| crystal | space group | case | method | remark | surface formation energy [J/m²] |
|---|---|---|---|---|---|
| NbMoCN | P6_3mc, #186 | (11-20)-oriented surface, 5.9-Å-thick slab | PET-MAD-S 1.6 (machine-learned potential) | - | 2.86 |
| B1 MgS | - | (0 0 1)-oriented surface, 10.4-Å-thick slab | DFT-PBE | doubtful: it includes the strain energy of another functional's geometry | 0.38 |